Computed values

gas-phase dissociation GaMe(nBu) → Ga(nBu) + CH3
functional: ωB97M-V//ωB97X-D3(BJ)
remark: not checked against measurements
BDE(0 K): 1.43 eV

alpha-alumina (#167), Cu at an interstitial site (Cu_i), charge +2, spin 1/2, about Ci symmetry, nucleus: Al with 6 O at 1.81 to 2.07 Å, 2.83 Å from the atom with the most spin, mean of 2 alike
functional: PBEsol on HSE06 geometries
remark: the isotropic part lacks core polarization
²⁷Al isotropic hyperfine coupling constant: -2.42 MHz
axial part b of the aluminum-27 hyperfine interaction (A∥ = A_iso + 2b): 0.60 MHz

cyclo[C(C(C)(CH3))CHCC(C)CHCH]/Ru(10-11) adsorption system
functional: rev-vdW-DF2
smallest bond length between C of the adsorbate and Ru of the surface: 1.99 Å
d_max(C-C) within the adsorbate: 1.50 Å

InGaZnO4 (P2/m), Sn on In's site next to a vacancy of O, with its cations ordered, on the In site with 6 O neighbours at a mean 2.19 Å and the O site with 3 In + 1 Zn neighbours at a mean 2.12 Å, net spin 1 μB at charge +2 and 0 μB at charge +1
functional: DD-r2SCAN
remark: one charge is never the lowest (negative U); the pair isn't bound at some charges; such barriers missed their lab check, and real ones can be far lower
classical electron capture barrier at charge +2 from the configuration coordinate diagram: 0.10 eV
Marcus barrier for conduction-band electron capture by the +2 charge state: 0.05 eV
hole capture barrier E_b (classical, CCD, initial charge state q = +1): 0.55 eV
Marcus activation energy for hole capture by the defect in charge state +1: 0.57 eV

O atom elimination from IrO2H2 upon gas-phase electron capture to leave the Ir(O)H2⁻ anion
functional: ωB97M-V//ωB97X-D3(BJ)
remark: not checked against measurements
thermochemical reaction threshold ΔE(0 K): 2.39 eV

amorphous In-Ga oxide (In:Ga = 1:5), Ga atom (neighbours O at 1.91, 1.92, 1.94, 1.96 and 1.97 Å; nearest metal Ga at 3.15 Å; 4.36 Å from the defect) at an O vacancy (charge +1; the missing O was bonded to 4 Ga; nearest metals Ga at 1.9 Å, Ga at 2.2 Å, Ga at 2.3 Å, Ga at 2.4 Å and Ga at 3.5 Å)
functional: LAK on r2SCAN geometries
remark: a learned potential made the glass; it may ionize in a larger cell; this form is never the stable one in HSE06
s-projected atomic spin population (PAW sphere): 0.008 electrons
on-site p spin magnetisation within the PAW radius: 0.003 electrons
d-orbital spin population in the atom's PAW sphere: 0.001 electrons

ZrF4(-111) in the β phase, reaction Zr* + 4 F* + 2 CO(g) → Zr vacancy + ZrF4(CO)2(g) at a top Zr atom (originally bonded to 6 F), 1.80 nm² cell
functional: r2SCAN+rVV10
remark: not checked against measurements
energy of the overall reaction per atom removed: 2.12 eV

β-Si3N4(0001) slab first terminated by 6.0 F and 6.0 NH per nm², now with 3 additional F in place of each of 1.3 N per nm², 1.50 nm² cell
functional: HSE06//r2SCAN+rVV10
remark: a rebuilt layer, which a real surface needn't reach
vacuum-level shift ΔE_vac from the unmodified surface, with the slab-interior potential as reference: 0.44 eV

bare GaN(10-10) surface, reaction Sc (adatom) + Ga (top layer) → Sc (top layer) + Ga (adatom) (incorporation of an adatom), 1.32 nm² cell
functional: HSE06-D3(BJ)//r2SCAN+rVV10
remark: not checked against measurements
incorporation energy (negative if favourable): -1.75 eV

hydroxylated monoclinic HfO2(-111) surface (2.3 terminal OH/nm², 2.3 bridging OH/nm²), N atom (bonded to 2 C and Si, and to Hf of the surface) of intact adsorbed SiMe2(NMe2)2, coverage 0.76 per nm²
functional: PBEsol ΔSCF on r2SCAN+rVV10 geometries
remark: its lab check passed, but had no case like this
N 1s XPS peak position on a binding-energy scale zeroed at the adsorbate-free surface's vacuum level and calibrated with one measured line: 404.17 eV

I atom transfer from adsorbed SiI2OH to the Si-terminated (112) surface of tetragonal MoSi2, leaving SiIOH*
functional: optB88-vdW//rev-vdW-DF2
remark: not checked against measurements
reaction energy for separately adsorbed reactants and products: -0.34 eV

gas-phase reaction SiH3(CH2tBu) → SiH3 + CH2tBu
functional: a collision-limit estimate on r2SCAN-D4//PBE0-D3(BJ)
remark: not checked against measurements
log10 of the upper-bound first-order rate constant (s⁻¹) in the high-pressure limit at 200 °C: -16.3
log10 of the upper-bound first-order rate constant (s⁻¹) in the high-pressure limit at 300 °C: -10.0
log10 of the upper-bound first-order rate constant (s⁻¹) in the high-pressure limit at 400 °C: -5.7